DFT results

the gas-phase dissociation As(OH) → As + OH | B2GP-PLYP-D3(BJ)//ωB97X-D3(BJ) (remark: not checked against measurements) | bond dissociation energy at 0 K 3.20 eV
W(001)/o-Hf0.5Zr0.5O2/W(001) capacitor with an excess of 6.0 O/nm², added Cl atom (bonded to 2 W at 2.44 to 2.50 Å and 1 Zr at 2.49 Å; 1.5 Å into the orthorhombic Hf0.5Zr0.5O2 from the electrode's outer plane that the polarization points towards) at Cl on O's site (1.5 Å into the orthorhombic Hf0.5Zr0.5O2 from the electrode's outer plane that the polarization points towards) in a stack | r2SCAN ΔSCF (remark: atoms' shifts narrowly missed their lab check; one small model of the interface; the stack has a lower, rebuilt form; includes a wider rearrangement of the stack; the oxide's binding energies are probably too high) | core-level Cl 2p3/2 binding energy (from the Fermi level, calibrated to one measured line) 199.64 eV